Calculated properties

TiNiAl$_5$ [P4/mmm, #123] by DFT-r2SCAN -> ΔH$_f$ -0.45 eV/atom
MoTeSe [P63mc] by r2SCAN+rVV10 -> bulk-to-shear modulus ratio 1.39, longitudinal speed of sound 3.50 km s⁻¹, transverse acoustic velocity 2.12 km s⁻¹, mean acoustic wave velocity 2.35 km s⁻¹, θ$_D$ 246 K, minimum lattice thermal conductivity 0.53 W m-1 K-1